First-principles data

At the DFT-HSE06 level, Cr on Al's site in α-Al2O3 [R-3c] (in its lowest form at each charge) (remark: not checked against measurements) shows a relaxation volume for q = +1, E_F at the VBM of 1.9 Å³ and a relaxation volume at charge +1, Fermi level at the bottom of the conduction band of 10.1 Å³.